formula	space group	functional	remark	ΔE_mix vs. P21/c La2OSe2 and P21/c La2OS2 [meV per atom]
La8O4SeS7	P1	PBE+D3(BJ)	doubtful: it includes the strain energy of another functional's geometry	5.226